Simulation summary

1. one Ta atom on suspended single-layer 1T-SnS2 with a closest-spaced pair of V_S, one per face: HSE06+rVV10 on r2SCAN+rVV10 geometries (remark: the same calculation in r2SCAN+rVV10 missed its lab check) relative energy of the pass-through transition state (zero: adatom on pristine sheet) 0.43 eV
2. MoOCl* → MoO* + Cl* on Si-terminated Mo3Si(110) with 14.8 Si/nm² preadsorbed, 1.35 nm² cell: rev-vdW-DF2 (remark: this method puts whole depositions too far uphill; an adsorbed state may be short-lived; the surface itself rearranges; the layer rearranges into a higher form than its reference, and a lower one may exist; the layer has a lower arrangement that the search missed) reaction energy for separately adsorbed reactants and products 0.18 eV
3. cubic rhodium (Fm-3m), (111) cleavage through a layer of substitutional Cu on Rh sites, 4.0 Cu per nm² or 1 per 4 primitive cells of the plane, neutral cell, cut between atomic planes 2.19 Å apart: RPBE on rescaled r2SCAN geometries (remark: not checked against measurements; may be of another magnetic state) Griffith work of fracture after relaxation (both fracture surfaces together) 3.45 J/m2
4. a-GaZnO (Ga:Zn = 1:5), H atom (neighbours Zn at 1.67 Å (which has 3 O), Zn at 1.74 Å (3 O); nearest O at 2.90 and 2.92 Å) at an O vacancy holding one H (charge 0; as H on metal; the missing O was bonded to 1 Ga and 2 Zn; nearest metals Zn at 1.8 Å, Zn at 2.1 Å, Zn at 2.7 Å, Ga at 2.7 Å and Zn at 2.8 Å): LAK on r2SCAN geometries (remark: a learned potential made the glass; this form is never the stable one in HSE06) site-projected s spin magnetisation (PAW sphere) 0.002 electrons
5. amorphous In-Ga-Zn-O (In:Ga:Zn = 2:1:1), O atom (bonded to 3 In and 1 Ga; 2.92 Å from the defect) at two interstitial H from a split H2 (charge 0; as one H on metal and a hydroxyl; the metals nearest to either H are In at 1.7 Å, Zn at 2.5 Å, Ga at 2.6 Å, In at 2.6 Å and Ga at 3.0 Å): LAK on r2SCAN geometries (remark: such values missed their lab check; a learned potential made the glass; the structure isn't a minimum in HSE06) C_Q(¹⁷O) 1.20 MHz
6. cubic platinum dialuminide (Fm-3m), interstitial F (F_{i}), most stable site, F next to 2 Al, host Pt displaced off the lattice sites, F taken from HF with release of H2: r2SCAN (remark: not checked against measurements; the lowest interstitial has a host atom off its site, which may take a high barrier to reach; in the undisturbed crystal it would dissolve less, bind to vacancies more strongly and perhaps move faster) solution energy without ZPE correction 0.42 eV, solution energy E_sol including zero-point energy 0.35 eV
7. slab model of the orthorhombic Pca21 HfO2 (001) surface (free-standing, 2 cation layers), polar axis c, with 1 × (OH⁻ added on the positive face and H⁺ added on the negative face) per 26 Å² cell: HSE06 on r2SCAN+rVV10 geometries (remark: not checked against measurements; it may have no barrier to the lower form; only metastable) E_surf (mean of both faces, relative to the crystal and free H2O at 0 K) 1.14 J/m2, excess energy over the bulk monoclinic (P21/c) polymorph and free H2O molecules at 0 K 1007.0 meV per cation
8. aqueous cleavage of the Si-H bond of Si-H on the dimer of a nine-atom cage cut from Si(100) and capped with H (a cluster model of silicon) by OH⁻ with N(CH3)4⁺, 3 further explicit waters, etchant at 1 mol/L, its parts already together, associative path: ωB97M-V/C-PCM//B3LYP-D4 (remark: this method missed its lab check) reactant-complex free energy at 25 °C, referenced to the free reactants 32.5 kJ mol⁻¹, ΔG_TS1 relative to the sum of the isolated reactants (Si–O bond making, T = 25 °C) 36.7 kJ mol⁻¹, free energy of the adduct intermediate relative to the isolated reactants at 25 °C 9.2 kJ mol⁻¹, ΔG‡ of TS2 (Si–H scission with H transfer, 25 °C) measured from the separated reactants 57.9 kJ mol⁻¹, relative free energy of the product complex (PC) at 25 °C, with the sum of the isolated reactants set to zero -64.3 kJ mol⁻¹
9. RuO(chd) adsorbed on Ru(10-15) precovered with 11.8 O per nm², 1.35 nm² cell, chd: 1,3-cyclohexadiene: rev-vdW-DF2 (remark: the layer rearranges into a higher form than its reference, and a lower one may exist; an adsorbed state may be short-lived; the search may have missed a lower arrangement of the layer) net charge of the adsorbed species by Bader analysis -0.09 e, Δφ on adsorption -0.96 eV, highest-frequency harmonic mode of the adsorbate 3119 cm-1
10. hexagonal rhenium (P6_3/mmc), in shear on (0001) along [1-100], other stresses relaxed: r2SCAN (remark: not checked against measurements; in r2SCAN the structure is unstable, or nearly so, even before it's strained; earlier instabilities weren't tested) engineering shear strain γ at the ideal shear strength 8.4 %
11. sinoite (disilicon dinitride oxide), N-O pair (N_{O}–O_{N}), charge -1, spin 1/2, about C1 symmetry, nucleus: Si with 1 O at 1.61 Å and 2 N at 1.75 Å, with the most spin: HSE06 (remark: this charge is never the stable one; the isotropic part lacks core polarization) isotropic HFCC of ²⁹Si -955 MHz, axial spin-dipolar term b of the ²⁹Si A-tensor (A∥ = a_iso + 2b) -60.0 MHz
12. added Ge atom in a-Ir45Ta55, relaxed from the largest voids, mean over sites: r2SCAN (remark: this method missed its lab check; a learned potential made the glass; some hops end in hardly any well; single hops understate the barrier to diffusion) minimum single-hop barrier 1.23 eV
13. gas-phase dissociation Ru(vtms)(CO)4 → Ru(CO)4 + SiMe3(vinyl), vtms: vinyltrimethylsilane: ωB97M-V//ωB97X-D3(BJ) (remark: not checked against measurements) dissociation energy at 0 K 1.31 eV
14. HZO (P2_1), Er atom occupying a Hf lattice site (Er_{Hf}), an ordered alloy: r2SCAN nearest-neighbour distance dNN of Er (neighbour: O), charge 0 2.14 Å, distance of the Er atom from the lattice site, charge 0 0.02 Å
15. Al2O3 layer on the 4H-SiC(0001) surface, O atom (bonded to 4 Al at 1.85 to 2.27 Å; 2.4 Å from the defect's centre; 2.2 Å into the amorphous Al2O3 from the interface at the C face (000-1) of 4H-SiC) at an O vacancy (charge +2; 2.1 Å into the amorphous Al2O3 from the interface at the C face (000-1) of 4H-SiC) in a stack: HSE06 (remark: one small model of the interface; includes a wider rearrangement of the stack) ground-state intrinsic atomic orbital (IAO) charge on the oxygen atom -0.85 e
16. Pd2Si (P-62m), Fe2P-type structure, in shear on (11-20) along [0001], other stresses relaxed: r2SCAN bond distance r_Pd–Si (bond with the largest elongation, shear strain 17.5%) 3.350 Å
17. α-cristobalite SiO2(101) surface with 4.9 single silanol groups per nm², In atom (bonded to 2 C and Cl, and to O of the surface) of intact adsorbed InMe2Cl, coverage 0.61 per nm²: PBEsol ΔSCF on r2SCAN+rVV10 geometries (remark: its lab check passed, but had no case like this; its calibration, in a metal, may not carry over) In 3d5/2 binding energy (referenced to the vacuum level of the adsorbate-free surface, calibrated to one measured line) 450.57 eV
18. antimony telluride, Sb PKA, tetradymite structure, bonded to 6 Te, 140-atom cell at 0 K, at r2SCAN+rVV10's lattice, kicked along [-0.07 1 -0.93 -0.04], 44° from pointing at a bonded neighbour, on a line that passes 2.0 Å from the Sb atom 3.8 Å ahead, one trajectory after a recoil of 9.95 eV: r2SCAN molecular dynamics excess potential energy over the defect-free crystal at t = 79.49 fs 3.70 eV, excess potential energy over the defect-free crystal at t = 114.15 fs 6.01 eV, excess potential energy over the defect-free crystal at t = 173.26 fs 6.80 eV, excess potential energy over the defect-free crystal at t = 255.76 fs 6.96 eV, excess potential energy over the defect-free crystal at t = 383.26 fs 6.26 eV, excess potential energy over the defect-free crystal at t = 578.26 fs 5.58 eV
19. (V_S + Cl) near the interface of monolayer WS2 with an overlying amorphous HfO2 film, 1.5 Å into the monolayer WS2 from interface 1: r2SCAN+rVV10 (remark: one site in one model; a metastable level in HSE06; includes a wider rearrangement of the stack; the same calculation in HSE06 missed its lab check) ε(+1/0) − E_VBM (monolayer WS2) 1.45 eV
20. beta-Ga2O3 (C2/m), Be on Ga's site next to Sn on Ga's site, charge +1, spin 1/2, on the Ga site with 4 O at a mean 1.84 Å and the Ga site with 6 O at a mean 2.00 Å, about Cs symmetry, nucleus: Sn with 6 O at 2.02 to 2.09 Å, part of the defect, 3.58 Å from the atom with the most spin: r2SCAN on HSE06 geometries net unpaired spin inside the atomic Voronoi polyhedron 0.000 electrons
21. hydroxylated (-111) face of monoclinic-phase ZrO2 bearing 4.5 bridging OH groups per square nanometer, O atom (bonded to H and P; donating an H bond to O; one of 2 alike) of intact adsorbed BuPO3H2, coverage 0.75 per nm²: HSE06 ΔSCF on r2SCAN+rVV10 geometries (remark: not checked against measurements; at best metastable, as a reacted form is lower) core-level O 1s binding-energy shift (relative to O bonded to H and P in gaseous BuPO3H2) -2.13 eV
22. amorphous-phase HfF4, reaction Hf(OCH3)2* + F* + Si(CH3)3(OCH3)(g) → Hf(OCH3)3* + SiF(CH3)3(g) at a top Hf atom (originally bonded to 6 F), 1.39 nm² cell: HSE06-D3(BJ)//r2SCAN+rVV10 (remark: not checked against measurements; one site of one small amorphous model) ΔE_uptake of the ligand -0.27 eV
23. a-InZnO (In:Zn = 2:1), O atom (bonded to 2 In and 2 Zn; 3.27 Å from the defect) at interstitial H (charge -1; as H on metal; nearest metals Zn at 1.7 Å, In at 2.0 Å, Zn at 2.5 Å, In at 3.1 Å and In at 3.3 Å): r2SCAN (remark: such values missed their lab check; a learned potential made the glass; usually not the lowest form at this charge; includes a lasting rearrangement of the glass; the sign means little, as η is near 1) C_Q(¹⁷O) 1.46 MHz, quadrupole asymmetry parameter η 0.92
24. α-Al2O3(0001) hydroxylated to 15.3 bridging OH/nm², reaction O-TaCl4* + H2O → O-TaCl3(OH)* + HCl (co-reactant's ligand exchange; following O-H* + TaCl5 → O-TaCl4* + HCl; the grafted Ta is bonded to one O and two OH of the surface), 1.37 nm² cell: r2SCAN+rVV10 (remark: not checked against measurements) adsorption energy E_ads of the reactant (negative = exothermic) -0.77 eV, reaction energy from separated reactants to separated products 0.11 eV, energy of the separated products relative to the separated reactants for the best site identified 0.01 eV